DFT results

DFT (r2SCAN) predicts that Mn on Ti's site at the I2 stacking fault on (0001) in Ti (P63/mmc, #194) (remark: this method probably overstates the magnetism) has a shortest interatomic distance from Mn at the site adjacent to the fault plane (closest site) of 2.88 angstrom, a nearest-neighbor distance of Mn far from the fault of 2.849 angstrom and a relaxation volume far from the fault of -2.6 Å3.